Calculated properties

Cu4SnSiS6 [Cm, No. 8] (ε_biax = -3.6% in the (001) plane, all other strains zero) was studied in r²SCAN, where its lowest zone-center optical phonon frequency (negative if imaginary) equals 60.84 1/cm.
Within r2SCAN+SOC, BaMgPd2Zn2 [P-3m1, No. 164] is found to have a calculated band-gap energy of 0.00 eV.
Within HSE12s, CdZn4S3Te2 [R3m, No. 160] is found to have a calculated band-gap energy of 1.33 eV.
Within PBEsol, Y2Pt6B [Fm-3m, No. 225] is found to have an atomic volume of 16.0 Å3/atom.